Calculated properties

| Crystal | Space group | Theory | RPA underestimation of the cohesive energy [eV atom⁻¹] |
|---|---|---|---|
| Ba4SrO5 | R-3m | derived from diffusion Monte Carlo on cohesion (with LDA's fixed nodes) and from the RPA on formation and cohesion (on r²SCAN's orbitals) | 0.13 |
| strontium trisulfide | Aea2, #41 | derived from diffusion Monte Carlo on cohesion (with LDA's fixed nodes) and from the RPA on formation and cohesion (on r²SCAN's orbitals) | 0.14 |
| SrCa$_2$MgSi$_2$O$_8$ | P$\bar{3}$, #147 | derived from diffusion Monte Carlo on cohesion (with LDA's fixed nodes) and from the RPA on formation and cohesion (on r²SCAN's orbitals) | 0.25 |
| CaAl$_2$Se$_2$S$_2$ | Cccm, #66 | derived from diffusion Monte Carlo on cohesion (with LDA's fixed nodes) and from the RPA on formation and cohesion (on r²SCAN's orbitals) | 0.25 |
| cotunnite-type calcium hydride | Pnma, #62 | derived from diffusion Monte Carlo on cohesion (with LDA's fixed nodes) and from the RPA on formation and cohesion (on r²SCAN's orbitals) | 0.14 |
| Li$_4$SrP$_2$ | R$\bar{3}$m, #166 | derived from diffusion Monte Carlo on cohesion (with LDA's fixed nodes) and from the RPA on formation and cohesion (on r²SCAN's orbitals) | 0.11 |
| Li$_4$(OH)$_3$Br | P2$_1$/m, #11 | derived from diffusion Monte Carlo on cohesion (with LDA's fixed nodes) and from the RPA on formation and cohesion (on r²SCAN's orbitals) | 0.23 |
| Sr$_2$BN$_2$F | Pnma, #62 | derived from diffusion Monte Carlo on cohesion (with LDA's fixed nodes) and from the RPA on formation and cohesion (on r²SCAN's orbitals) | 0.18 |
| CaMg$_3$O$_4$ | Cmmm, #65 | derived from diffusion Monte Carlo on cohesion (with LDA's fixed nodes) and from the RPA on formation and cohesion (on r²SCAN's orbitals) | 0.19 |